Computed values

scalar-relativistic Hartree-Fock run on isolated neutral He–Li atom pair, lowest electronic state found, relative to the separate atoms (remark: not checked against measurements) finished: interaction potential at an internuclear distance of 0.05 Å = 1367.8 eV, interaction potential at an internuclear distance of 0.07 Å = 891.9 eV, interaction potential at an internuclear distance of 0.1 Å = 549.2 eV, interaction potential at an internuclear distance of 0.125 Å = 398.5 eV, interaction potential at an internuclear distance of 0.15 Å = 304.0 eV, interaction potential at an internuclear distance of 0.2 Å = 196.2 eV
optB88-vdW//rev-vdW-DF2 run on the reaction WCl6* + Si* → WCl5* + SiCl* on W(110) (remark: this method puts whole depositions too far uphill) finished: reaction energy E_rxn, non-interacting separate adsorbates = -3.08 eV
rev-vdW-DF2 run on an adlayer of CH on Al-terminated θ-CuAl2(001), 1.46 nm² cell finished: work function at an adsorbate density of 0.7 nm⁻² = 4.07 eV, mean Bader charge per adsorbate at 0.7 per nm² = -2.06 e
B2GP-PLYP-D3(BJ)//ωB97X-D3(BJ) run on gas-phase dissociative electron attachment e⁻ + LaHEt2 → LaHEt + C2H5⁻ (remark: not checked against measurements) finished: 0 K thermochemical threshold energy = 3.00 eV
PBEsol on r2SCAN geometries run on trigonal V2N [#162], vacancy-mediated migration of aluminum, on V's site, paired with a vacancy of V (remark: not checked against measurements) finished: E_b(solute–vacancy), with E_b > 0 for attraction = 0.14 eV
scalar-relativistic r2SCAN run on isolated neutral P–Cd atom pair, lowest electronic state found, relative to the separate atoms (remark: not checked against measurements) finished: interaction potential at an internuclear distance of 0.25 Å = 7751.5 eV, interaction potential at an internuclear distance of 0.3 Å = 5154.2 eV, interaction potential at an internuclear distance of 0.35 Å = 3583.2 eV, interaction potential at an internuclear distance of 0.4 Å = 2515.1 eV, interaction potential at an internuclear distance of 0.45 Å = 1806.0 eV, interaction potential at an internuclear distance of 0.5 Å = 1331.4 eV
ωB97X-D3(BJ) run on reactant complex of the gas-phase reaction Al(CH3CH(CH3)O)(CH3)2 + HOSiH2OSiH2OH → Al(OSiH2OSiH2OH)(CH3)2 + CH3CH(CH3)OH, singlet; second reactant: a molecular model of a pair of neighbouring silanols; surface modeled: silica finished: d(Al–O) for the bond broken by the reaction = 1.76 Å, MBO of the Al–O bond that breaks in the reaction = 0.86, d(H–O) for the bond broken by the reaction = 0.99 Å, MBO of the H–O bond that breaks in the reaction = 0.85, d(Al–O) for the bond formed by the reaction = 3.64 Å, MBO of the Al–O bond that forms in the reaction = 0.04
r2SCAN + Boltzmann transport run on CsCl-type RhAl(110) under a thin melt-quenched SiO2 layer deposited with about 4 extra O atoms per nm², layer of 43 atoms per nm², mean of 2 samples, 100 Å² surface cell (remark: this method missed its lab check on pure metals; a learned potential made the layer; a wider cell would probably scatter more) finished: fraction of drift momentum lost in surface scattering, 1 - p (0 if specular) = 0.287, current-direction-averaged slope of film resistivity versus inverse thickness per surface, thick-film limit = 8.13 μΩ cm nm, thickness-normalized surface resistivity contribution, Δρ·t per surface, thick film, [001] current direction = 9.25 μΩ cm nm, thickness-normalized surface resistivity contribution, Δρ·t per surface, thick film, [1-10] current direction = 7.06 μΩ cm nm
ωB97X-D3(BJ) run on gaseous Sn(nBu)Cl2⁺, singlet, cation of: butyldichlorotin finished: zero-point energy = 3.423 eV
PBEsol (partly with r2SCAN force constants) + T-matrix and Boltzmann transport run on zinc-blende AlP, carbon on the aluminum site, charge +1, no free-carrier scattering, 1e20 defects/cm³ (remark: the same calculation in r2SCAN missed its lab check on dopants that give free carriers; the defect's scattering is probably a little low) finished: lattice thermal conductivity (LTC) at T = 200 K = 83.8 W/(m K), lattice thermal conductivity (LTC) at T = 400 K = 40.6 W/(m K), lattice thermal conductivity (LTC) at T = 600 K = 27.2 W/(m K)
transition-state theory on r2SCAN+rVV10 run on otherwise saturated Cl/Si(001)-(2×1) surface, reaction SiH3Cl(g) → SiH3* + Cl* (dissociative adsorption) at the two atoms of one dimer (bare Si and bare Si), 2.36 nm² cell (remark: this method missed its lab check on barriers) finished: log10 of the reaction rate per free site (s⁻¹) from the gas phase at 1 Torr and 400 °C = 4.6, log10 of the reaction rate per free site (s⁻¹) from the gas phase at 1 Torr and 600 °C = 4.1, log10 of the reaction rate per free site (s⁻¹) from the gas phase at 1 Torr and 800 °C = 3.7, log10 of the reaction rate per free site (s⁻¹) from the gas phase at 1 Torr and 1000 °C = 3.5, log10 of the first-order rate constant in s⁻¹ for barrier crossing from the adsorbed state at 400 °C = 10.7, log10 of the first-order rate constant in s⁻¹ for barrier crossing from the adsorbed state at 600 °C = 11.0
r2SCAN run on fcc Ir(111) / C54 TiSi2(001) junction, listed from the bottom up, matched at 3:1 surface cells, strained by up to 0.7%, close-packed rows parallel, with a the shortest axis and c the longest (remark: an idealized interface) finished: Ir–TiSi2 interlayer spacing (Ir bottom, TiSi2 top) = 2.06 Å, shortest interfacial Ir–Si bond length, lower Ir to upper TiSi2 = 2.36 Å, shortest interfacial Ir–Ti bond length, lower Ir to upper TiSi2 = 2.59 Å
r2SCAN+rVV10 run on Pca2_1 Hf0.5Zr0.5O2 (001) slab in vacuum (6 cation layers), polar axis c, Hf and Zr in alternate planes, with 2 HCl taken up on each face per 26 Å² cell, faces named by its polarization as cut (remark: not checked against measurements; the film left that phase as it relaxed, and what it became depends on the search; sensitive to the arrangement of H; the k-mesh can miss a band edge) finished: IP of the P+ surface = 8.00 eV, IP on the negative side of the polarization = 8.01 eV, depth of the conduction band minimum below the vacuum level of the positive polar face = 4.08 eV, electron affinity of the negative polar surface = 4.08 eV, calculated energy band gap (counting any surface states) = 3.93 eV
r2SCAN+rVV10 run on Pca2₁ Hf0.5Zr0.5O2 with 3.12% Ca on cation sites, compensated by vacancies on 1.56% of O sites, (111) film at -1% biaxial strain, one quasi-random Zr16Hf15CaO63 cell, uniform polarization reversal with oxygen crossing the cation planes, through Pbcm finished: mean anion displacement relative to the cations = 0.683 Å, effective charge per anion over the polarisation reversal path = -2.01 e
ωB97M-V//ωB97X-D3(BJ) run on the gas-phase dissociation SiH(NEt2)⁺ → Si(NEt2)⁺ + H (remark: not checked against measurements) finished: ΔE_diss(0 K) = 1.30 eV
ωB97X-D3(BJ) run on gaseous WO2(NMe2)⁻, singlet, anion of: (dimethylamido)dioxotungsten finished: tungsten–oxygen distance (centre to ligand) = 1.741 Å, r(W-N) = 1.970 Å, N-W-O bond angle = 120 deg, bond angle ∠(O–W–O) = 119 deg
harmonic transition-state theory on RPBE//rev-vdW-DF2 run on the reaction AlH2F* → AlH2* + F* on Al/Ir-terminated IrAl(110) (remark: the saddle has no imaginary mode on a rigid slab) finished: log10 of the reaction probability per gas-surface collision at 300 °C = 0.0
harmonic transition-state theory on r2SCAN+rVV10//rev-vdW-DF2 run on scission of surface-bound Ir(C2H5)(CO)3 into surface-bound Ir(CO)3 and C2H5 on Ir(111) (remark: the same calculation in rev-vdW-DF2 missed its lab check on barriers; a ligand is bound by another atom than usual; the barrier may be far too high, as the path may not begin at the reactant's lowest pose) finished: log₁₀ of the forward rate constant k_f (s⁻¹) at 200 °C = -1.5, log₁₀ of the forward rate constant k_f (s⁻¹) at 300 °C = 1.2, log₁₀ of the forward rate constant k_f (s⁻¹) at 400 °C = 3.1
CCSD(T)//ωB97X-D3(BJ) run on gas-phase ion-pair formation e⁻ + RuMe4 → RuMe3⁺ + CH3⁻ + e⁻ (remark: not checked against measurements) finished: 0 K thermochemical threshold energy = 10.00 eV
RPBE//PBE0-D3(BJ) run on gas-phase reaction CH3NCHC(CH2)OH → CH3NCHCCH + H2O (remark: the same calculation in ωB97M-V missed its lab check on main-group barriers) finished: Eyring activation enthalpy at 298 K (single step) = 323.5 kJ/mol
r2SCAN run on amorphous multicomponent oxide with In, Ga and Zn cations in a mole ratio of 10:1:1, In atom (bonded to 5 O at 2.06 to 2.41 Å), defect-free, quenched sample 2 (remark: such values missed their lab check, which had only other elements; a learned potential made the glass) finished: indium-115 quadrupolar coupling C_Q = 171 MHz, quadrupolar asymmetry = 0.82
optB88-vdW//rev-vdW-DF2 run on reaction Mo(C6H6)* → Mo(cyclo[CCHCHCHCHCH])* + H* on Si-terminated Mo3Si(110) (remark: the same calculation in rev-vdW-DF2 missed its lab check) finished: barrier height from the adsorbed reactant to the transition state = 1.75 eV
B2GP-PLYP-D3(BJ)//ωB97X-D3(BJ) run on gas-phase PF3⁺ formation via e⁻ + IrH(PF3)2 → IrH(PF3) + PF3⁺ + 2e⁻ (remark: not checked against measurements) finished: 0 K thermochemical threshold energy = 13.31 eV
ωB97M-V//PBE0-D3(BJ) run on gas-phase reaction AlH2Et → AlHEt + H (remark: not checked against measurements) finished: BDE_298 = 360.0 kJ/mol, Gibbs free energy change of the reaction at 298 K and 1 bar = 326 kJ/mol, Gibbs free energy change of the reaction at 500 K and 1 bar = 302 kJ/mol, Gibbs free energy change of the reaction at 700 K and 1 bar = 278 kJ/mol
scalar-relativistic r2SCAN run on isolated neutral B–F atom pair, lowest electronic state found, head-on collision, by centre-of-mass energy (remark: not checked against measurements) finished: internuclear separation at closest approach for E = 1000 eV = 0.2101 Å, internuclear separation at closest approach for E = 3000 eV = 0.1129 Å
PBEsol + defect scattering theory run on cubic Al3Zr [#221] (remark: not checked against measurements; this defect holds the excess only below a site fraction of about 4e-05 at 400 °C) finished: dilute-limit residual resistivity increase per at.% of excess Zr, off-stoichiometry accommodated by vacancies on the Al sublattice = 19.4 uOhm cm
LDA run on Pca2₁ HfO2 with 3.12% Sr on cation sites, compensated by vacancies on 1.56% of O sites, (001) film at -3% biaxial strain, one quasi-random Hf31SrO63 cell, uniform polarization reversal with oxygen crossing the cation planes, through Pbcm (remark: not checked against measurements) finished: polarization switching barrier = 122.7 meV per formula unit, E_reversed − E_initial (dopants fixed in place) = -0.2 meV per formula unit, spontaneous polarization P_s (half the switched charge along c) = 64.8 μC/cm²
ωB97M-V//ωB97X-D3(BJ) run on gas-phase dissociative attachment (e + Ni(CO)(N2) → N2 + Ni(CO)⁻) (remark: not checked against measurements) finished: 0 K thermochemical threshold energy = 0.64 eV
r2SCAN+rVV10 run on slab model of the monoclinic HfO2 (-101) surface (P21/c, free-standing, 8 cation layers), with 3 HF taken up on each face per 35 Å² cell (remark: not checked against measurements) finished: surface stress f_xx (x along the 5.18 Å cell edge, tensile > 0) = 1.68 N/m, surface stress ⊥ 5.18 Å cell edge (+ tensile, − compressive) = -0.25 N/m, magnitude of the shear component of the surface stress along the 5.18 Å axis = 0.00 N/m
ωB97M-V//ωB97X-D3(BJ) run on gas-phase dissociative electron attachment e⁻ + AsMe2(SMe) → AsMe2 + SMe⁻ (remark: not checked against measurements) finished: 0 K thermochemical threshold energy = 0.79 eV
r2SCAN-D4//ωB97X-D3(BJ) run on ion-pair production in the gas phase (e + GeCl4(NH3) → GeCl3(NH3)⁺ + Cl⁻ + e) (remark: not checked against measurements) finished: 0 K thermochemical threshold energy = 6.31 eV
HSE06 run on tetragonal HfSiO4 [#141], phosphorus on the silicon site, charge -2, spin 1/2, about C1 symmetry, nucleus: Hf with 8 O at 2.03 to 2.29 Å, 3.47 Å from the atom with the most spin (remark: this charge is never the stable one) finished: Voronoi spin population of the atom = 0.004 electrons, integrated d spin density inside the atomic PAW sphere = 0.005 electrons